TiPd9Te2 (space group P4/mmm); DFT-r2SCAN; intensity reflection coefficient at 450 nm 55 %; intensity reflection coefficient at 550 nm 61 %; intensity reflection coefficient at 633 nm 61 %; intensity reflection coefficient at 650 nm 62 %
Mg2CuSi2 (space group C2/m); DFT-r2SCAN; intensity reflection coefficient at 450 nm 58 %; intensity reflection coefficient at 550 nm 48 %; intensity reflection coefficient at 633 nm 45 %; intensity reflection coefficient at 650 nm 46 %
SrNiIn6 (space group P4/mmm); DFT-r2SCAN; intensity reflection coefficient at 450 nm 65 %; intensity reflection coefficient at 550 nm 64 %; intensity reflection coefficient at 633 nm 63 %; intensity reflection coefficient at 650 nm 63 %
ScMg2Zn (space group Cmcm); DFT-r2SCAN; intensity reflection coefficient at 450 nm 51 %; intensity reflection coefficient at 550 nm 59 %; intensity reflection coefficient at 633 nm 60 %; intensity reflection coefficient at 650 nm 62 %
La4BCl4 (space group C2/m); r²SCAN+rVV10; intensity reflection coefficient at 450 nm 25 %; intensity reflection coefficient at 550 nm 30 %; intensity reflection coefficient at 633 nm 29 %; intensity reflection coefficient at 650 nm 29 %
Sc6Pd5Ge (space group P2/m); DFT-r2SCAN; intensity reflection coefficient at 450 nm 26 %; intensity reflection coefficient at 550 nm 36 %; intensity reflection coefficient at 633 nm 53 %; intensity reflection coefficient at 650 nm 55 %
CaAgBi (space group P-62m); r²SCAN+rVV10; intensity reflection coefficient at 450 nm 51 %; intensity reflection coefficient at 550 nm 53 %; intensity reflection coefficient at 633 nm 48 %; intensity reflection coefficient at 650 nm 47 %
PaHg (space group P-6m2); DFT-r2SCAN; intensity reflection coefficient at 450 nm 63 %; intensity reflection coefficient at 550 nm 59 %; intensity reflection coefficient at 633 nm 64 %; intensity reflection coefficient at 650 nm 65 %
Pd4AuZn5 (space group P4/mmm); DFT-r2SCAN; intensity reflection coefficient at 450 nm 47 %; intensity reflection coefficient at 550 nm 58 %; intensity reflection coefficient at 633 nm 71 %; intensity reflection coefficient at 650 nm 73 %
YIrH5 (space group Immm); DFT-r2SCAN; intensity reflection coefficient at 450 nm 21 %; intensity reflection coefficient at 550 nm 34 %; intensity reflection coefficient at 633 nm 39 %; intensity reflection coefficient at 650 nm 39 %
Y4Ni2Ag5 (space group P2/m); DFT-r2SCAN; intensity reflection coefficient at 450 nm 50 %; intensity reflection coefficient at 550 nm 57 %; intensity reflection coefficient at 633 nm 59 %; intensity reflection coefficient at 650 nm 60 %
Hf4C3N (space group Pm-3m); DFT-r2SCAN; intensity reflection coefficient at 450 nm 33 %; intensity reflection coefficient at 550 nm 33 %; intensity reflection coefficient at 633 nm 34 %; intensity reflection coefficient at 650 nm 35 %
TiWCrMn (space group F-43m); DFT-r2SCAN; intensity reflection coefficient at 450 nm 61 %; intensity reflection coefficient at 550 nm 59 %; intensity reflection coefficient at 633 nm 57 %; intensity reflection coefficient at 650 nm 57 %
PdBi3 (space group Im-3); r²SCAN+rVV10; intensity reflection coefficient at 450 nm 55 %; intensity reflection coefficient at 550 nm 61 %; intensity reflection coefficient at 633 nm 64 %; intensity reflection coefficient at 650 nm 65 %
MoRuSi (space group Pnma); DFT-r2SCAN; intensity reflection coefficient at 450 nm 57 %; intensity reflection coefficient at 550 nm 61 %; intensity reflection coefficient at 633 nm 61 %; intensity reflection coefficient at 650 nm 60 %
WFeRu2 (space group P4/mmm); DFT-r2SCAN; intensity reflection coefficient at 450 nm 63 %; intensity reflection coefficient at 550 nm 65 %; intensity reflection coefficient at 633 nm 65 %; intensity reflection coefficient at 650 nm 65 %
Sc5Pd6Ga (space group Immm); DFT-r2SCAN; intensity reflection coefficient at 450 nm 29 %; intensity reflection coefficient at 550 nm 38 %; intensity reflection coefficient at 633 nm 53 %; intensity reflection coefficient at 650 nm 56 %
Mg2RhPt (space group P4/mmm); DFT-r2SCAN; intensity reflection coefficient at 450 nm 55 %; intensity reflection coefficient at 550 nm 61 %; intensity reflection coefficient at 633 nm 66 %; intensity reflection coefficient at 650 nm 66 %
InGa2 (space group Imma); DFT-r2SCAN; intensity reflection coefficient at 450 nm 86 %; intensity reflection coefficient at 550 nm 86 %; intensity reflection coefficient at 633 nm 86 %; intensity reflection coefficient at 650 nm 86 %
YTa4C4 (space group I4/m); DFT-r2SCAN; intensity reflection coefficient at 450 nm 50 %; intensity reflection coefficient at 550 nm 50 %; intensity reflection coefficient at 633 nm 53 %; intensity reflection coefficient at 650 nm 54 %
NdNi9Si2 (space group I41/amd); DFT-r2SCAN; intensity reflection coefficient at 450 nm 61 %; intensity reflection coefficient at 550 nm 65 %; intensity reflection coefficient at 633 nm 67 %; intensity reflection coefficient at 650 nm 67 %
Ti4ZnGa11 (space group P4mm); DFT-r2SCAN; intensity reflection coefficient at 450 nm 55 %; intensity reflection coefficient at 550 nm 57 %; intensity reflection coefficient at 633 nm 56 %; intensity reflection coefficient at 650 nm 55 %
LaPt2CuGa (space group I-4m2); DFT-r2SCAN; intensity reflection coefficient at 450 nm 51 %; intensity reflection coefficient at 550 nm 50 %; intensity reflection coefficient at 633 nm 50 %; intensity reflection coefficient at 650 nm 50 %
Y3Pt4Ga2 (space group C2/m); DFT-r2SCAN; intensity reflection coefficient at 450 nm 45 %; intensity reflection coefficient at 550 nm 47 %; intensity reflection coefficient at 633 nm 56 %; intensity reflection coefficient at 650 nm 57 %